Ge<sub>2</sub>SiN<sub>4</sub> (Pm, monoclinic), Sb substitutional on Ge (SbGe) (site 2 of 4), 1 in 8 / PBEsol+D3(BJ) (remark: doubtful: it includes the strain energy of another functional's geometry) / energy of substitution 3.9 eV
lanthanum tritelluride, Br substitutional on Te (BrTe) (4-fold site) in a sheet, 1 in 24 / DFT-PBEsol / energy of substitution -1.9 eV